Calculated properties

Crystal & Space group & Case & Method & Remark & Result \\
\hline
hydroxylated wurtzite ZnO(0001) (5.6 bridging OH/nm²) & - & Sn atom (in C7H19N2Sn; bonded to 2 N and C, and to 2 O of the surface) of the adsorbed product of the step O-H* + Sn(iPr)(NMe2)3 → O-Sn(iPr)(NMe2)2* + HNMe2, at a coverage of 0.92/nm² & r²SCAN ΔSCF on r²SCAN+rVV10 geometries & not checked against measurements; the slab has an unscreened polarization field; the product may have lower forms & core-level Sn 3d5/2 binding-energy shift (relative to Sn bonded to 3 N and C in gaseous Sn(iPr)(NMe2)3) -1.79 eV; initial-state part of the Sn 3d5/2 shift (relative to Sn bonded to 3 N and C in gaseous Sn(iPr)(NMe2)3) -0.76 eV; final-state (screening) part of the Sn 3d5/2 shift (relative to Sn bonded to 3 N and C in gaseous Sn(iPr)(NMe2)3) -1.03 eV \\
gas-phase reaction RhCl(PF3)2 + H2O2 → Rh(OOH)(PF3)2 + HCl & - & - & collision-limit rate theory on CCSD(T)//ωB97X-D3(BJ) & the same calculation in ωB97M-V missed its lab check on rates; no saddle was found, and the real rate may be far lower & upper bound on log10 k_HPL at 100 °C (k in cm³/molecule/s) -13.3; upper bound on log10 k_HPL at 200 °C (k in cm³/molecule/s) -12.7; upper bound on log10 k_HPL at 300 °C (k in cm³/molecule/s) -12.3; upper bound on log10 k_HPL at 400 °C (k in cm³/molecule/s) -12.0 \\
the third transition state in the aqueous oxidation of the Si-Ge bond of SiH(OH)2-GeH3 (a cluster model of SiGe) by H2SO5 & - & 3 further explicit waters, etchant at 1 mol/L, its parts already together, multistep oxidation; at this point: Ge-O forms, Si-Ge breaks, O-O breaks and H transfer & B3LYP-D4/C-PCM & - & silicon–germanium separation along the bond to the leaving group 2.504 Å; magnitude of the imaginary wavenumber 486 1/cm \\
hydroxylated (101) face of α-cristobalite SiO2 with 4.9 OH nm⁻² present as single silanols & - & band of the bend of CH bonded to two O (mixed with the O-C stretch of CH bonded to two O; the higher in wavenumber of 2 such; one mode per cell) at the reacting site after the step O-HfCl3* + HCOOH → O-HfCl2(O2CH)* + HCl (earlier: HfCl4 binds at O-H and loses Cl as HCl), cell covering 1.6 square nanometres & GGA-PBEsol & such values missed their lab check in r2SCAN+rVV10; another conformer than in r2SCAN+rVV10; the product may have lower forms & harmonic normal-mode frequency 1263 1/cm \\
m-ZrO2 & - & O–Ti defect pair (O_i–Ti_Zr), ground-state structure at each charge state q & HSE & the supercell may bias an open shell's anisotropy; not checked against measurements & strain derivative of the defect formation energy, dE_f/dε, for biaxial tension in the (001) plane, q = +1, EF at the VBM 95 meV/%; linear coefficient of E_f(ε) for uniaxial stress in the [100] direction, ε > 0 in tension, charge state +1, εF at the VBM 12 meV/% \\
carbon diffusion along the coincidence-site-lattice interface between iridium (111) and titanium-terminated TiN(111) & - & 16:13 heterointerface supercell, azimuthal angle 13.9°, misfit strain of 0.8% and 0.8% accommodated in TiN & GGA-PBEsol & the same calculation in r2SCAN missed its lab check; an idealized interface; metastable, as the host can rebuild around the defect & total activation energy for diffusion along [-101] 2.71 eV; total activation energy for diffusion along [1-21] 2.71 eV; activation energy in the easiest direction minus the bulk value 0.97 eV; Ea,gb(min) − Ea,bulk + ΔE_seg -1.22 eV \\
protonolysis reaction VCl4 + HN(CH3)2 → V(N(CH3)2)Cl3 + HCl in the gas phase & - & - & ωB97X-D3(BJ) & - & V–Cl bond distance (reacting bond, first reactant) 2.12 Å; Mayer bond order in reactant 1 of the V–Cl bond involved in the reaction 1.20; Hirshfeld charge q_V in reactant 1 0.34 e; r(H-N) for the reacting bond of reactant 2 1.01 Å; MBO of the reacting H–N bond in reactant 2 0.98 \\
short-circuited Ru(0001)/Pca2_1-Hf0.5Zr0.5O2(111)/Ru(0001) heterostructure & - & 6 cation planes thick, ordered alloy, hcp Ru strained to fit the film, abrupt single-domain model, polarization counted from cubic fluorite, with In in place of all the outermost cations and 1/2 O removed for each outermost cation at its top interface, polarized away from the top interface & RPBE on r²SCAN+rVV10 geometries & not checked against measurements & n-type Schottky barrier shift at the top interface with respect to the stoichiometric case 0.82 eV \\
monoclinic HfO2(-111) hydroxylated to 2.3 bridged and 2.3 terminal OH groups/nm² & - & C atom (in C10H14IrO4; bonded to H and 2 C; one of 2 alike) of the adsorbed product of the step O-H* + Ir(acac)3 → O-Ir(acac)2* + Hacac, at a coverage of 0.76/nm² & HSE06 ΔSCF on r²SCAN+rVV10 geometries & not checked against measurements; the product may have lower forms & core-level C 1s binding-energy shift (relative to C bonded to H and 2 C in gaseous Ir(acac)3) 0.17 eV \\
freestanding (001)-oriented nonpolar Pbcn Hf0.5Zr0.5O2 thin film with a thickness of 4 cation layers & - & Miller indices referred to a 5.0 × 5.7 × 5.2 Å cell, alternating Hf and Zr planes, clean surface & HSE06 on r²SCAN+rVV10 geometries & not checked against measurements; it may have no barrier to the lower form; only metastable & surface energy (mean of both faces) 1.6 J m⁻²; E_rel (reference: bulk monoclinic P21/c) 774.4 meV per cation; abs. face-to-face vacuum-level offset 0.00 eV \\
bare NiSi(010), in the setting Pnma, whose b is the shortest axis & - & surface Ni atom (bonded to 4 Si, and to 2 C of the adsorbate; 0.2 Å above the adsorbate-free surface's top heavy atom) beside reacted Pt(MeCp)Me3 (split into C2H6Pt (on Ni and Si), C6H7 (on Ni and Si) and CH3 (on Si)), coverage 0.89 per nm² & PBEsol ΔSCF on r²SCAN+rVV10 geometries & its lab check passed, but had no case like this; the thin slab distorts; the surface is metastable, as it has a lower form; other products may be lower & Ni 2p3/2 binding energy shift relative to the substrate peak -0.71 eV \\
free-standing monolayer 1H-MoS2 with a vacancy of one Mo and three of its S neighbours (cut from the upper face) & - & 77 sheet atoms per periodic cell & HSE06-D3(BJ) on r²SCAN+rVV10 geometries & the defect has reconstructed, with an atom moved to another site & computed gap between the filled and empty levels at Γ 1.43 eV \\
reaction 21/2 [AlH(CH3)2]2(g) + 9/4 [CuCl]4(g) → Cu9Al4(s) + 8 Al(CH3)3(g) + 9 Al(CH3)2Cl(g) + 21/2 H2(g) & - & - & optB88-vdW//rev-vdW-DF2 & this method missed its lab check, putting depositions too far uphill & ΔE_elec of reaction -6.68 eV; ΔG at 200 °C with each gas at 1 bar -17.23 eV; ΔG at 300 °C with each gas at 1 bar -19.25 eV; ΔG at 400 °C with each gas at 1 bar -21.28 eV \\
single zinc adatom at the B-type step edge, with its triangular microfacet, on gold (111) & - & - & transition-state theory on RPBE with r²SCAN+rVV10's prefactor & the same calculation in r2SCAN+rVV10 missed its lab check on barriers; only a scale, as the barrier is under 3 kT & Γ_edge per path for hops along the step foot at 25 °C 1.7e+11 s⁻¹; Γ_edge per path for hops along the step foot at 100 °C 2.8e+11 s⁻¹; Γ_edge per path for hops along the step foot at 250 °C 4.9e+11 s⁻¹; Γ_edge per path for hops along the step foot at 400 °C 6.6e+11 s⁻¹ \\
monoclinic InGaZnO4 & P2/m & vacancy–N defect pair (Vac_Zn–N_O), ordered cation arrangement, on O coordinated by 3 In and 1 Zn at 2.12 Å on average, and after one-electron capture on O coordinated by 2 Ga and 2 Zn at 1.99 Å on average, magnetization 0 μB in charge state +3, 1 μB in charge state +2 & r²SCAN & it has rearranged away from the named sites; the same atoms are lower as another defect; from an extrapolated curve; such values missed their lab check & reorganisation energy λ for q = +2, starting at the q = +3 equilibrium geometry 1.30 eV; Huang–Rhys factor in charge state +2, starting from the geometry of charge state +3 34 \\
near-interface O interstitial at Al2SiO5 on GaN(0001) & - & 4.6 Å into the amorphous Al2SiO5 from interface 2, the N face, (000-1), of GaN against Al2SiO5, bonded to 2 Al + 1 O at charge 0, bonded to 2 Al at charge -2, Fermi level at the VBM of GaN, against O2 molecules & HISS & one site in one model; includes a wider rearrangement of the stack; the defect moves or rebonds away from this site; its depth differs with its charge; not checked against measurements & E^f (q = -2) 4.13 eV \\
CH3OH(a) → CH3O(a) + H(a) on the Mo(321) surface with a preadsorbed bromine density of 6.3 atoms/nm² & - & 1.11 nm² of surface per periodic cell & harmonic transition-state theory on RPBE//rev-vdW-DF2 & - & log10 of the forward rate coefficient in s⁻¹ at 200 °C 9.6; log10 of the forward rate coefficient in s⁻¹ at 300 °C 10.2; log10 of the forward rate coefficient in s⁻¹ at 400 °C 10.6; log10 of the backward rate constant in site⁻¹ s⁻¹ at 300 °C and unit coverages -1.7 \\
m-phase Hf0.5Zr0.5O2 (P21/c) containing scandium at 6.25% and phosphorus at 6.25% of all cations & - & stress-free, Hf14Zr14Sc2P2O64 SQS supercell, one configuration & HSE & not checked against measurements & computed bandgap energy (counting any defect levels) 5.5 eV \\
bare Ir(111) substrate & - & ordered monolayer of the thiol C12H10S (R-SH → RS* + ½ H2, R = biphenyl-4-yl), 4.49 molecules per square nanometre, with 2 in the computational cell & rev-vdW-DF2 & this kind of calculation missed its lab check; such changes were mostly too negative & coating-induced work function change -2.19 eV \\
the gas-phase protolysis WCl5 + CH3CH2OH → W(CH3CH2O)Cl4 + HCl & - & - & PBE0-D3(BJ)//ωB97X-D3(BJ) & the same calculation in ωB97M-V missed its lab check on activation energies; strong spin-orbit coupling is left out & doublet TS enthalpy relative to isolated reactants (T = 298 K) -18.5 kJ mol⁻¹ \\
adsorbed CH3CC on NiAl(110) (mixed Al/Ni termination, Al(CH3) precoverage 5.3 nm⁻²) & - & 0.94 nm² of surface per periodic cell & optB88-vdW//rev-vdW-DF2 & the same calculation in rev-vdW-DF2 missed its lab check on clean surfaces & ΔE_form (ref. CH4(g) and H2(g)) 3.68 eV; adsorption energy difference from the bare surface (positive if weaker) 0.17 eV \\
the aqueous cleavage of the In-P bond of In(OH)2(H2O)-PH2 (a cluster model of InP) by HF & - & 2 further explicit waters, etchant at 1 mol/L, a path on which the metal first binds the new group & ωB97M-V/C-PCM//B3LYP-D4 & this method missed its lab check; the change with temperature is unreliable; the metal has fewer neighbors than in many solids, so may react far more easily than its film; the metal may hold too few waters; ωB97M-V's barriers on metals are below measured ones & log10(k_Eyring/s⁻¹) per bond at 80 °C with 1 mol/L etchant -1.7 \\
neutral 180-degree domain wall in single-layer NbOCl2 with the NbOI2 structure & - & at +4% strain along the metal-oxygen chain axis with the other axis held, started within a pair of chains, two walls per 4 cells & DFT-LDA & not checked against measurements; the wall may be at a saddle, and functionals differ widely & σDW (negative if stripe domains are more stable) 1.58 meV/Å; wDW from the steepest inter-row gradient 2.9 Å; maximum polar displacement between domain walls normalized to the single-domain value 1 \\
reaction SiH2Cl2* → SiH2Cl* + Cl* on Ni-terminated δ-Ni2Si(100) (axes b < a < c) precovered with 5.7 Cl per nm² & - & 1.05 nm² of surface per periodic cell & rev-vdW-DF2 & not checked against measurements; the layer rearranges into a higher form than its reference, and a lower one may exist & surface reaction energy ΔE, each adsorbate in its own cell -0.20 eV \\
non-crystalline In-Zn oxide of metal composition In:Zn = 1:2 & - & O atom (bonded to 2 In and 2 Zn at 1.99 to 2.25 Å), defect-free quenched configuration #6 & LAK on r²SCAN geometries & such values missed their lab check; a learned potential made the glass & C_Q (e²qQ/h) of ¹⁷O 2.07 MHz \\
Ge(110), with one F on each top Ge atom & - & etch step (*Ge)(*GeF)GeF2 + H(g) → (*GeF)GeHF2 + *Ge• (H• breaking the Ge-Ge back bond; once the site has reacted with 1 F2), 1.36 nm² cell & rev-vdW-DF2//r²SCAN+rVV10 & not checked against measurements & reaction energy from the separated reactants to the product -2.26 eV \\
elementary step N2O(ad) → N2(ad) + O(ad) on acac-modified Rh(111) (ligand density 1.9 nm⁻²) & - & 1.57 nm² cell, acac: acetylacetonate & harmonic transition-state theory on r²SCAN+rVV10//rev-vdW-DF2 & the same calculation in rev-vdW-DF2 missed its lab check on clean surfaces' barriers; the slab's lower magnetic state isn't used & log10 of the forward rate coefficient in s⁻¹ at 200 °C 12.1; log10 of the forward rate coefficient in s⁻¹ at 300 °C 12.3; log10 of the forward rate coefficient in s⁻¹ at 400 °C 12.5; log10 of the backward rate constant in site⁻¹ s⁻¹ at 300 °C and unit coverages -11.4; log10 of the reactive sticking coefficient at 300 °C, neglecting site blocking by the layer 0.0 \\
defect complex V_O + 2 F near the heterointerface of an amorphous Al2O3 film on amorphous InGaZnO4 & - & 1.5 Å into the a-InGaZnO4 from interface 1 & r²SCAN & one site in one model; a nearby site is lower; a lower state of another sort isn't counted; a lower structure may be missing; not checked against measurements & interstitial-F binding energy (positive if bound) relative to 2 separate F_i 6.3 Å into amorphous InGaZnO4, Fermi energy at the a-InGaZnO4 VBM 2.23 eV \\
TiSi & Pnma & randomly placed F atoms on Si sites, 6.2 per 100 lattice sites, or 12% of the Si sites & GGA-PBEsol & many defects may have changed form on relaxing & density ρ 4.29 g cm⁻³; relative volume difference from the pristine crystal with the same number of sites (uncertain by 0.5 percentage points or more) -0.3 % \\
bare Ru(0001) & - & ordered monolayer of the amine C10H6F17N (R-NH2 → RNH2*, R = 1H,1H,2H,2H-perfluorodecyl), 2.27 molecules per nm², 1 per cell & rev-vdW-DF2 & - & gauche defect count of the molecular tails 0 per cell; average number of bonds to the surface 1 per molecule; length of the bond between the molecule's nitrogen atom and the surface ruthenium atom 2.22 Å \\
non-crystalline Ga-Zn oxide of metal composition Ga:Zn = 2:1 & - & O atom (bonded to 3 Ga; 2.68 Å from the defect) at an O vacancy holding one H (charge -1; as H on metal; the missing O was bonded to 2 Ga and 1 Zn; nearest metals Ga at 1.6 Å, Zn at 1.8 Å, Ga at 3.1 Å, Zn at 3.4 Å and Ga at 3.5 Å) & HSE06 on r²SCAN geometries & such values missed their lab check; a learned potential made the glass; metals trap two of the electrons & C_Q (e²qQ/h) of ¹⁷O 6.00 MHz \\
CuAu-I ordered InGaAs2 & P-4m2 & Tc on Ga's site, In and Ga in alternate (001) planes (the real alloy is mostly random), charge 0, atom: Ga with 4 As at 2.48 to 2.50 Å, 4.1 Å from the defect & r²SCAN ΔSCF & such values missed their lab check, which had only other elements; one k-point can split like atoms by about 0.3 eV & Ga 2p core-level shift relative to the perfect crystal -0.12 eV; Ga 2p initial-state CLS vs. defect-free bulk -0.05 eV; screening contribution to the Ga 2p binding-energy shift with respect to the pristine crystal -0.07 eV \\